Simulation summary

According to r2SCAN, an O atom (bonded to 1 In and 3 Zn; 2.68 Å from the defect) at interstitial H (charge -1; as H on metal; nearest metals Zn at 1.6 Å, Zn at 1.7 Å, Zn at 2.6 Å, Zn at 2.6 Å and Zn at 2.8 Å) in amorphous In-Zn oxide (In:Zn = 1:3) (remark: not checked against measurements; a learned potential made the glass; usually not the lowest form at this charge; includes a lasting rearrangement of the glass; without the cell's charged background, about 0.2 eV higher per unit of positive charge; with the core hole its sign may differ) has an initial-state ΔBE(O 1s) vs. the O mean in the defect-free film of -0.01 eV and an initial-state O 1s core-level binding energy shift relative to the same atom in the defect-free structure of -0.12 eV.
According to B2GP-PLYP-D3(BJ)//ωB97X-D3(BJ), H⁻ formation from gaseous CH2CN by electron-induced ion-pair dissociation, leaving CHCN⁺ (parent molecule: cyanomethyl radical) (remark: not checked against measurements; spin-contaminated) has a thermochemical threshold at 0 K of 14.61 eV.
According to scalar-relativistic r2SCAN, an isolated pair of neutral Nb and Os atoms (lowest electronic state found, spin-unrestricted) (remark: spin-contaminated, so the true ground state's may differ) has an excess of α over β electrons at an interatomic distance of 0.4 Å of 1 and an excess of α over β electrons at an interatomic distance of 2 Å of 1.
According to LDA, (Sc, Ta) co-doped rutile TiO2 with 1 Sc and 1 Ta on Ti sites in 8 formula units (energetically preferred among the configurations studied, no residual stress, space group No. 8 (Cm), a ≤ b (ideal rutile host axes), monodomain at 0 K with strain held fixed) (remark: the same calculation in r2SCAN+rVV10 missed its lab check; functionals give different space groups; the cell is polar, so this may be a frozen ferroelectric's response; undoped rutile TiO2 comes out much too soft) has a large-signal ε_r (E ∥ b, ±1 MV/cm) of 177, an induced polarization along b at 1 MV/cm (stiffer sense) of 13.69 μC cm⁻², an ESD at 1 MV/cm along b (stiffer bias polarity) of 6.03 J/cm³, a field-induced polarization at 1 MV/cm along b in the softer sense of 17.42 μC cm⁻² and a stored energy density ∫E dP from 0 to 1 MV/cm along b, on the softer side of the P–E curve of 6.21 J/cm³.